First-principles data

tetragonal LiPdH [P4/mmm, #123] by SCAN -> N(E) within ~0.4 eV of E_F 0.131 states/eV per atom
Cs2Rh2Se3S [Cm] by DFT (r2SCAN) (remark: doubtful) -> m_h* (harmonic average over directions) 0.988 m_0
Sr5As3H [P63/mcm] by DD-r2SCANH -> calculated width of the largest electronic gap close to E_F 1.510 eV, calculated highest occupied to lowest unoccupied eigenvalue gap 1.510 eV
monoclinic Sc₃Co₂Si₄(0 1 0) [C2/m, #12], 7.8 Å film by hybrid DFT (HSE06) -> work function φ 4.21 eV
orthorhombic In₅AlAs₃Sb₃ [Amm2, #38] by SOGGA11 -> N(E) within ~0.4 eV of E_F 0.346 states/eV per atom
trigonal Li₂ReBr₆ [P-31m, #162], two-dimensional (2D) nanosheet, 1 layer by r2SCAN+rVV10 (remark: not the ground state) -> net magnetization 0.33 μB/atom
orthorhombic Y₈RuIrSe₆ [Immm, #71] by DFT (PBEsol) -> calculated E_g 0.00 eV
orthorhombic RuWO₅ [Amm2, #38] by DFT (PBEsol) -> cell volume per atom 12.8 Å3/atom